hafnia (Pca2_1), complex formed by titanium substituting for hafnium and the oxygen vacancy (Ti_Hf–V_O), charge -1, spin 1/2, on the O site with 4 Hf at a mean 2.18 Å, about C1 symmetry, nucleus: O with 1 Ti at 2.09 Å and 3 Hf at 2.15 to 2.27 Å, 2.09 Å from the atom with the most spin by r2SCAN on HSE06 geometries (remark: the electron may be partly the host's own) → spin density integrated over the atom's Voronoi cell 0.012 electrons
4H-silicon carbide, complex formed by a silicon-on-carbon antisite defect and titanium substituting for silicon (Si_C–Ti_Si), 4H polytype, charge +3, spin 1/2, on the quasi-cubic site of C and the quasi-cubic site of Si, about Cs symmetry, nucleus: Si with 4 C at 1.85 to 1.92 Å, 2.81 Å from the atom with the most spin, mean of 2 alike by r2SCAN on HSE06 geometries (remark: the ground state is unsure) → spin density integrated over the atom's Voronoi cell 0.002 electrons